Calculated properties

compound & system & theory & remark & ¹⁷O quadrupolar coupling constant C_Q [MHz] \\
\hline
amorphous InGaZnO4 & O atom (bonded to 1 In and 2 Ga; 3.44 Å from the defect) at an O vacancy holding one H (charge +1; as H on metal; the missing O was bonded to 2 In and 1 Ga; nearest metals Ga at 1.9 Å, In at 2.1 Å, In at 2.7 Å, In at 3.5 Å and In at 3.6 Å) & LAK on r2SCAN geometries & such values missed their lab check; a learned potential made the glass & 4.90 \\